crystal & symmetry & case & functional & result \\
\hline
TaV5W6 & Immm & - & PBEsol & calculated band gap E$_{g}$ 0.0 eV \\
InSnSb(11-20) surface & P6$_{3}$mc & 4.2 Å film & PBEsol & surface energy γ 0.4 J m⁻² \\
Ti2TlC & P63/mmc & N substituting for C, 1 in 8 & SG4 & average DOS within approximately ±0.4 eV of the Fermi level 0.364 states/eV per atom \\
Nb$_{2}$WMoSi$_{8}$ & Cmm2 & neutral antisite W on the Si sublattice (W$_{\mathrm{Si}}$) (next to 1 Mo, 4 Nb and 5 Si), 36-atom cell, from the pure elements & r2SCAN & formation enthalpy 2.8 eV \\